DFT results

Crystal	Symmetry	System	experimental value	Functional	Remark	Work function [eV]
(10-10)-oriented PtNi2Al3 surface	P-3m1, no. 164	7.2 Å film	-	DFT (r2SCAN)	-	4.58
rock-salt GaP	Fm-3m	(001) surface, 7.6 Å film	GaP (F-43m): work function = 4.7 eV	DFT (PBEsol)	doubtful	4.99
(100)-oriented LaPtAlSi2 surface	I4mm, no. 107	8.7 Å film	-	DFT (PBEsol)	-	4.09
LaInAl	P-6m2	(11-20) surface, 4.8 Å film	-	DFT (PBEsol)	-	3.84
(100)-oriented Ba3Pt7Ga2 surface	C2/m, no. 12	9.2 Å film	-	DFT (PBEsol)	-	3.50
IrNi4	-	film with its surfaces parallel to the (100) planes, about 8 Å thick ({310} on the underlying cubic axes), with Pt for the outermost Ni	-	HISS	doubtful	4.73
(110)-oriented Mo5Pt4 surface	I4/mmm, no. 139	5.9 Å film	-	r2SCAN+SOC	-	4.46
(10-10)-oriented Ta3W4Mo2 surface	P-3m1, no. 164	7.8 Å film	-	hybrid DFT (HSE06)	-	4.03
(11-20)-oriented Ag6InAl surface	R-3, no. 148	11.5 Å film	-	SOGGA	-	4.15
TaW2Mo	Immm	(010) surface, 6.7 Å film	-	DFT (PBEsol)	-	4.84
(11-20)-oriented hcp Au surface	-	8.5 Å film	Au (Fm-3m): work function = 5.2 eV (approximate value)	HSE03	doubtful	4.93
(10-10)-oriented Sc3Au2CuZn3 surface	P-62m, no. 189	18.2 Å film	-	hybrid DFT (HSE06)	-	3.61
La4Sn2O	I4/mmm	(100) surface, 7.2 Å film	-	HSE12s	-	2.93
(001)-oriented HfMoGe surface	Pnma, no. 62	4.1 Å film	-	DFT (PBEsol)	-	4.46
(110)-oriented TiNbV surface	P4/nmm, no. 129	6.7 Å film	-	DFT (LDA)	-	4.22
(001)-oriented PdHg surface	P2_13, no. 198	5.2 Å film	-	HSEsol+SOC	-	4.49
MgYAuAg	F-43m	(110) surface, 7.3 Å film	-	DFT (r2SCAN)	-	3.47
(10-10)-oriented Zr3PdAu2Zn3 surface	P-62m, no. 189	19.3 Å film	-	DFT (PBEsol)	-	4.15
(010)-oriented Zr2IrPtSi2 surface	Pmn2_1, no. 31	13.1 Å film	-	HSEsol	-	5.01
CoGe2	-	(100) film, about 7 Å thick, with Pt for the outermost Co	-	hybrid DFT (HSE06)	-	4.83
Ti6Bi2P	-	film with its surfaces parallel to the (10-10) planes, about 12 Å thick (on the ordered crystal's own axes), with Zr for the outermost Ti	-	DFT (LDA)	-	3.61
(001)-oriented CoSe2 surface	Fd-3m, no. 227	9.6 Å film	-	v2-sregTM	-	5.37
(11-20)-oriented Ba2Pt6GeAs surface	R-3m, no. 166	10.0 Å film	-	DFT (r2SCAN)	-	4.26
Sb2S3	-	neutral Sb monovacancy (site 2 of 2) in a sheet, 30-atom cell	-	DFT (LDA)	-	5.46